## monoclinic Sc2Br2Cl (C2/m, No. 12)
r²SCAN+rVV10 results
cell volume per atom: 26.7 Å³ per atom

## rhombohedral dizirconium carbide (R-3m, No. 166)
r²SCAN results
absorption cross section per unit volume of a small sphere in water from 400 to 700 nm: 19 μm²/μm³
absorption cross section per unit volume of a small sphere in water from 700 to 1350 nm: 6.9 μm²/μm³

## Li3UN3 (Pm-3m)
r²SCAN results
U 6d orbital occupancy per atom: 2.2
centroid of the occupied U 6d PDOS (E_VBM = 0): -3.56 eV
U 5f orbital occupancy per atom: 2.7
centroid of the occupied U 5f PDOS (E_VBM = 0): -1.76 eV
N 2p orbital occupancy per atom: 4.0
centroid of the occupied N 2p PDOS (E_VBM = 0): -2.36 eV

## orthorhombic AuGeSi (Amm2, No. 38)
r²SCAN results
imaginary part of the interband dielectric function at 0.5 eV: 0.02
imaginary part of the interband dielectric function at 0.75 eV: 1.1
imaginary part of the interband dielectric function at 1 eV: 2.8
imaginary part of the interband dielectric function at 1.25 eV: 7.5
imaginary part of the interband dielectric function at 1.5 eV: 10
imaginary part of the interband dielectric function at 2 eV: 12

## orthorhombic Ca12MgPd5 (Immm, No. 71)
r²SCAN results
plasma energy ħω_p: 2.70 eV
Fermi velocity vF (rms): 3.52 ×10⁵ m/s
ρ0λ product: 25.6 ×10⁻¹⁶ Ω m²
smallest intraband plasma frequency: 2.64 eV
largest principal plasma frequency: 2.80 eV
resistivity–mean free path product along the best axis: 24.0 ×10⁻¹⁶ Ω m²

## cubic Mg2RhAg (Fm-3m, No. 225)
r²SCAN results
average QTAIM atomic volume of Mg: 5.6 Å³
average QTAIM atomic volume of Rh: 28.4 Å³
average QTAIM atomic volume of Ag: 24.7 Å³

## Ba2NiPdSb2 (P-6m2)
r²SCAN+rVV10 results
remark: metallic, and in good metals electrons carry most of the heat
Pugh's ratio B/G: 2.32
longitudinal wave speed cL: 3.72 km/s
sound velocity vT (shear mode): 1.94 km/s
mean sound speed: 2.18 km/s
ΘD: 211 K
lower limit of lattice thermal conductivity: 0.45 W/(m K)

## orthorhombic HfRuP (Pnma, No. 62)
r²SCAN results
Re εr at 633 nm wavelength: 11
imaginary part of the dielectric function at 633 nm: 24